We ran BEEF-vdW on the (110) surface of Pt3Zn2 in P4/mmm (7.9 Å film) (remark: doubtful: it includes the strain energy of another functional's geometry) and found that its surface energy is 1.5 J/m².
We ran HSEsol on a (10-10) slab of hexagonal BaO (barium oxide) in P63/mmc, hexagonal (15.6 Å film) (remark: doubtful: it includes the strain energy of another functional's geometry) and found that its surface energy is 0.5 J/m².
We ran r2SCAN on the (100) surface of NaCoF3 in Pnma (8.4 Å film) (remark: not the ground state) and found that its surface energy is 0.7 J/m².
When a (0001) slab of hexagonal Pd3In intermetallic in P63/mmc, hexagonal (9.1 Å film) is calculated with r2SCAN+SOC, the surface energy is 1.3 J/m².